- BaPdSn3, (100) film, about 10 Å thick, with Ni for the outermost Pd: DFT (PBEsol) mean nearest-neighbour (NN) spacing 2.783 Å, height difference Δz between the highest and lowest atoms 7.525 Å, nearest-neighbour separation between a substitutional atom and the host film 2.438 Å
- Ca2MgPAs (Cmc2_1, no. 36): HSE06 hybrid DFT conduction-band effective mass 0.35 m_0
- Pd8Zn2P (P4/mmm, no. 123), neutral P vacancy defect (Vac_{P}), 44-atom cell: GAM density of states within about 0.4 eV of the Fermi energy 0.724 states/eV per atom
- MnGa2S2Se2 (P1), neutral Se vacancy (site 1 of 2), 35-atom cell, from the pure elements: DFT (PBEsol) E_f 2.5 eV